{"formula": "gas-phase oxygen atom transfer reaction RhH(PF3)3 + N2O → RhH(O)(PF3)3 + N2", "xc": "r²SCAN-D4//ωB97X-D3(BJ)", "remark": "the same calculation in ωB97M-V missed its lab check on transition metals' reaction enthalpies; a species has a lower, rearranged form; a species is a high-lying triplet, not what would really form", "ΔH_r(T = 298 K) [kJ mol⁻¹]": 4.0}
{"formula": "gas-phase ligand exchange Ti(N(CH3)2)4 + SiH2I2 → Ti(N(CH3)2)3I + SiH2IN(CH3)2", "xc": "ωB97M-V//ωB97X-D3(BJ)", "remark": "not checked against measurements", "ΔH_r(T = 298 K) [kJ mol⁻¹]": -99.9, "reaction Gibbs energy Δ_rG at 100 °C and 1 bar [kJ mol⁻¹]": -98.2, "reaction Gibbs energy Δ_rG at 200 °C and 1 bar [kJ mol⁻¹]": -98.0, "reaction Gibbs energy Δ_rG at 300 °C and 1 bar [kJ mol⁻¹]": -97.8, "reaction Gibbs energy Δ_rG at 400 °C and 1 bar [kJ mol⁻¹]": -97.6}
{"formula": "ligand redistribution Si(CH3)2(OCH3)2(g) + Al(CH3)3(g) → Si(CH3)3(OCH3)(g) + Al(CH3O)(CH3)2(g)", "xc": "PBE0-D3(BJ)//ωB97X-D3(BJ)", "remark": "not checked against measurements", "ΔH_r(T = 298 K) [kJ mol⁻¹]": -27.5}
{"formula": "gas-phase conversion of SiH(CH3)3 to SiBr(CH3)3 via protonolysis by HBr with release of H2", "xc": "PW6B95-D3(BJ)//ωB97X-D3(BJ)", "ΔH_r(T = 298 K) [kJ mol⁻¹]": -99.8}